Crystal, Symmetry, Method, Average volume per atom [Å3/atom]
HgNbRh2, No. 69, PBEsol, 16
TaAg, C2/m, r2SCAN, 17